First-principles data

formula  system  functional  remark  result
amorphous SiO2 with 4.1 OH per nm²  etch step (*O)SiF3 + CF2(g) → SiF3-CF2-*O (CF2 inserting into the Si-O back bond; once the site has reacted with 2 HF), at a site where one Si atom starts bonded to F at 1.56, F at 1.57, F at 1.57, O at 1.60 Å, 1.45 nm² cell  transition-state theory on r2SCAN+rVV10  this method missed its lab check on barriers; one patch of a glass that a learned potential made; one site of one small amorphous model; the surface is metastable, as it has a lower form  log10 of the rate of crossing the barrier in s⁻¹ (from the gas at 1 Torr, per free site, 25 °C) -4.2; log10 of the rate of crossing the barrier in s⁻¹ (from the gas at 1 Torr, per free site, 250 °C) -2.1; log10 of the rate of crossing the barrier in s⁻¹ (from the gas at 1 Torr, per free site, 600 °C) -0.9; log10 of the rate constant of crossing the barrier in s⁻¹ (from the adsorbed state, 25 °C) -0.3; log10 of the rate constant of crossing the barrier in s⁻¹ (from the adsorbed state, 250 °C) 4.4; log10 of the rate constant of crossing the barrier in s⁻¹ (from the adsorbed state, 600 °C) 6.8
Si-N acid hydrolysis of Si(NHSiH3)(OSiH3)(OH)-NHSiH3 (SiON cluster model) by H3O⁺(aq)  3 further explicit waters, etchant at 1 mol/L, an alternative to the lowest path found, associative path  LC-ωPBE-D3(BJ)/SMD//B3LYP-D4  this method missed its lab check; ωB97M-V's Si-N barriers are far below those from measured etch rates  Gibbs energy barrier at 25 °C (largest rise from the reactants or any minimum reached first) 51.1 kJ/mol
HfO2 (amorphous) on MoS2 (monolayer)  O atom (bonded to 4 Hf at 2.06 to 2.44 Å; 4.2 Å from the defect's centre; 4.0 Å into the amorphous HfO2 from the interface) at an O vacancy (charge +2; 6.1 Å into the amorphous HfO2 from the interface) in a stack  HSE06 ΔSCF on HSE06+D3(BJ) geometries  atoms' shifts narrowly missed their lab check; one small model of the interface; includes a wider rearrangement of the stack  core-level O 1s binding-energy shift (relative to the mean line inside the amorphous HfO2 without the defect) 0.67 eV
Al(CH3)Cl2(ads) → AlCl2(ads) + CH3(ads) on Cu(111)  -  optB88-vdW//rev-vdW-DF2  the same calculation in rev-vdW-DF2 missed its lab check  activation barrier from the adsorbed reactant 0.78 eV; energy of the transition state relative to the gas-phase reactant -0.47 eV
thermal atomic layer deposition of Ir on Ir(111) using IrH(CO)4, NH3 and H2, pulsed in that order  doses: 10 Pa for 2 s then 100 Pa for 10 s then 100 Pa for 10 s, with 5 s purges  a mean-field microkinetic model on r2SCAN+rVV10//rev-vdW-DF2 (worse than guessing on published processes)  this model missed its lab check; the model has no sink for the precursor's carbon, so any that stays limits growth; no sign that the precursor is stable  highest temperature of the ALD window (scanned from 50 to 400 °C) 100 °C
gas-phase reaction CH3CHCHCCH → CH2CCHCCH + H2  -  rev-vdW-DF2//PBE0-D3(BJ)  not checked against measurements  reaction enthalpy at 298 K 165.5 kJ/mol
SiHMe3 adsorbed on bare β-Ga2O3(010)  coverage 0.73 per nm², reacted: split into SiC3H9 (on O) and H (on Ga), 1 Si-H bond opened  ωB97M-V//r2SCAN+rVV10  not checked against measurements; the surface is metastable, as it has a lower form; other products may be lower  reactive adsorption energy from the gas (negative if exothermic) -3.15 eV
Ti(NH)I3* fragmentation step giving TiI3* + NH* on a TiN(100) slab with an N/Ti mixed termination  -  r2SCAN+rVV10//rev-vdW-DF2  this method puts whole depositions too far uphill  reaction energy (each species adsorbed separately) 1.94 eV
substitutional tungsten (W_In) near the interface in an amorphous Al2O3-on-In3GaZn2O8 stack, both layers amorphous  6.5 Å into the amorphous In3GaZn2O8 from interface 1  HISS  one site in one model; shallow levels aren't counted  stable charge with the Fermi level at the VBM of amorphous In3GaZn2O8 3 e; stable charge with the Fermi level at the CBM of amorphous In3GaZn2O8 2 e
clean molybdenum (110) surface  ordered monolayer of the thiol C11H24S (R-SH → RS* + ½ H2, R = undecyl), 4.09 molecules per nm², 2 per cell  rev-vdW-DF2  -  number of gauche bonds in the tails 0 per cell; mean number of bonds to the surface 3.5 per molecule; mean bond length from the molecule's S to the surface's Mo 2.52 Å
surface reaction CH3CNC(CH3)NC(CH2)CH2* → CH2C(CH2)NC(CH3)NCCH2* + H* on the Ni-terminated δ-Ni2Si(100) surface (axes b < a < c)  -  optB88-vdW//rev-vdW-DF2  not checked against measurements  reaction energy (each species adsorbed separately) 0.15 eV
exit-channel complex of the gas-phase CH3CH2OH + Si(O)(OSiH3)3 → CH2CH2OH + Si(OH)(OSiH3)3 reaction  doublet; second reactant: a molecular model of a non-bridging oxygen, which is an Si-O radical; surface modeled: silica  ωB97X-D3(BJ)  -  entropy at 298 K and 1 bar relative to the separated reactants -177.2 J/(mol K); total Hirshfeld charge on the first reactant's atoms 0.29 e; net spin population on the first reactant's atoms 0.97